Simulation summary

* amorphous GeS2, reaction Ge-S + HCl → Ge-Cl + H-S of one molecule with one Ge-S bond, at one 2.35 Å bond picked for a low transition state, with the attacked Ge bonded to 2 S, and the leaving S to 2 Ge at an angle of 83° to the bond: PBE0-D3(BJ) on r2SCAN+rVV10 geometries (remark: not checked against measurements; a learned potential made the glass) energy of the molecule beside the bond before it reacts (relative to the free gas and the empty glass) -0.20 eV
* tetragonal Ta4N5 (I4/m), boron trapped by the nitrogen vacancy, the lowest of the inequivalent N sites, B next to 5 Ta: DFT (r2SCAN) shortest B-Ta distance 2.11 Å, distance of B from the nearest ideal N site (a vacated one) 0.17 Å
* monoclinic gallium oxide, sulfur substituting for oxygen next to nitrogen substituting for oxygen, charge 0, spin 1/2, on the O site with 3 Ga at a mean 1.91 Å and the O site with 3 Ga at a mean 1.87 Å, about C1 symmetry, nucleus: Ga with 2 O at 1.82 to 1.84 Å, 1 N at 1.86 Å and 1 S at 2.19 Å, 1.86 Å from the atom with the most spin: hybrid DFT (HSE06) (remark: this charge is never the stable one; the isotropic part lacks core polarization) isotropic ⁶⁹Ga hyperfine coupling a -132 MHz, axial ⁶⁹Ga hyperfine coupling b (A∥ = a + 2b) 2.68 MHz
* cubic silicon (Fd-3m), Ca_i at the Lomer dislocation, Burgers vector 1/2⟨110⟩, line along ⟨110⟩, glide plane (001), core structure: 5/7 ring, one defect per 15.4 Å of line: HSE06 on r2SCAN geometries (remark: not checked against measurements; the crystal between the cell's cores is strongly sheared) most stable charge state (at the core, Fermi level at mid-gap) 2 e, most stable charge state (in the bulk, Fermi level at mid-gap) 2 e, transition level above the bulk valence band (+2/0, at the core) 0.80 eV, transition level above the bulk valence band (+2/+1, in the bulk) 0.92 eV
* reaction Sc(acac)3* → Sc(CH3C(O)CHC(CH2)O)(acac)2* + H* on Al/Sc-terminated Al3Sc(111) precovered with 1.5 acac per nm², 2.03 nm² cell, acac: acetylacetonate: rev-vdW-DF2 (remark: the barrier may be too high, as the path starts above the reactants' lowest state; the layer rearranges into a higher form than its reference, and a lower one may exist) C-H distance in the transition state (breaking bond) 1.61 Å, magnitude of the transition state's imaginary frequency (rigid slab) 960 cm-1, net Bader charge on the adsorbate in the transition state -3.89 e, zero-point correction to the forward barrier -0.19 eV
* amorphous InGaZnO_x (In/Ga/Zn molar ratio 1/3/2), O atom (bonded to 1 In, 1 Ga and 1 Zn; 1.61 Å from the defect) at interstitial H (charge -1; as a hydroxyl; nearest metals Ga at 2.5 Å, Zn at 2.5 Å, Zn at 2.6 Å, Ga at 2.7 Å and In at 2.9 Å): DFT (r2SCAN) (remark: such values missed their lab check; a learned potential made the glass; metals trap two of the electrons, and in HSE06 such forms are almost never as stable as charge +1; includes a lasting rearrangement of the glass) quadrupole coupling C_Q of ¹⁷O 3.76 MHz, field-gradient asymmetry η 0.44
* β-silicon nitride, nitrogen vacancy next to hafnium substituting for silicon, on the N site with 3 Si neighbours at a mean 1.74 Å, net spin 1 μB at charge -2 and 0 μB at charge -3: DD-r2SCAN + one-dimensional multiphonon theory with HSE06 coupling (remark: the repulsion is overstated; such values missed their lab check badly, and real capture can be far faster) direct multiphonon capture cross-section at 300 K (electron capture at charge -2) 2.5e-20 cm²
* an extra Ni atom in amorphous La2O3, charge +2, Fermi level at mid-gap, mean over cells' lowest sites: HSE06 on r2SCAN geometries (remark: not checked against measurements; a learned potential made the glass; the glass settled further in some cells) solution energy (against a free Ni atom) -3.71 eV
* C (Fd-3m), Zn on C's site, charge 0, spin 1, about C2v symmetry, nucleus: Zn with 4 C at 1.78 to 1.84 Å, part of the defect, 1.84 Å from the atom with the most spin: r2SCAN on HSE06 geometries (remark: the isotropic part lacks core polarization) isotropic ⁶⁷Zn hyperfine coupling a -38.5 MHz, axial ⁶⁷Zn hyperfine coupling b (A∥ = a + 2b) -11.1 MHz
* reaction Ni(iPr-dad)* → Ni* + iPr-dad* on Ni/Si-terminated NiSi(010) (axes b < a < c), iPr-dad: 1,4-diisopropyl-1,4-diazabutadiene: harmonic transition-state theory on r2SCAN+rVV10//rev-vdW-DF2 (remark: the same calculation in rev-vdW-DF2 missed its lab check on barriers) log10 of the backward rate constant in s⁻¹ (300 °C, per site at unit coverages) 6.1
* the gas-phase ligand exchange W(CH3)3Cl3 + Al(CH3)3 → W(CH3)4Cl2 + Al(CH3)2Cl: ωB97X-D3(BJ) W-C distance (new bond in the first product) 2.16 Å, W-C Mayer bond order (new bond in the first product) 1.04, Hirshfeld charge on the W in the first product 0.61 e, Al-Cl distance (new bond in the second product) 2.11 Å, Al-Cl Mayer bond order (new bond in the second product) 1.14, Hirshfeld charge on the Al in the second product 0.58 e
* TaN (P-62m), I migration by the interstitial mechanism, at rest I takes a site of N and pushes that atom out, in the fastest direction, along [001]: r2SCAN+rVV10 + harmonic transition-state theory on rescaled r2SCAN geometries and vibrations (remark: not checked against measurements; the small cell strains the interstitial, raising its energy; the small cell strains the saddle, raising its energy; one saddle of the network is mostly a move of host atoms, with an assumed prefactor; a lower path may have been missed; most of the impurity would be trapped at vacancies, so a measured diffusivity would be lower) log10 of the diffusivity in m²/s (100 °C) -60.4, log10 of the diffusivity in m²/s (400 °C) -36.6, log10 of the diffusivity in m²/s (800 °C) -25.6, activation energy of diffusion (Arrhenius slope at 400 °C) 3.95 eV, log10 of the diffusion prefactor D0 in m²/s (400 °C) -7.0
* Ge(111), with one H on each top Ge atom, etch step (*Ge)SiHF2 → *GeF + SiHF(g) (SiHF leaving), 1.25 nm² cell: RPBE//r2SCAN+rVV10 (remark: r2SCAN+rVV10 missed its lab check on barriers; the products lie above the transition state; the saddle covers only part of the step; the saddle may be that of another motion) activation barrier 2.70 eV, overall barrier (largest rise from any state to a later one, desorption included) 2.92 eV
* monoclinic (P21/c) Hf0.5Zr0.5O2 with Sr on 3.12% of the cation sites and Ta on 6.25% of the cation sites, stress-free, one quasi-random Zr15Hf14Ta2SrO64 cell: r2SCAN+rVV10 (remark: not checked against measurements) mean optical permittivity 4.77
* TiN (Fm-3m), cleavage through a sheet of Sc on Ti sites in the (100) plane, 2.79 Sc per nm² or 1 per 4 primitive cells of the plane, neutral cell, cut between atomic planes 2.12 Å apart, with Ti and N outermost on both sides, with Sc on the relaxed surface after cleaving: DFT (r2SCAN) work function (of the face with Sc) 2.46 eV
* interstitial H near the interface of pseudomorphic Ge on Si(001), 4.1 Å into the Si from interface 1, bonded to 2 Si at charge +1, bonded to 1 Si at charge -1: HISS (remark: one site in one model; its depth differs with its charge; the same calculation in HSE06 missed its lab check) transition level above valence band of Ge (+1/-1) 0.04 eV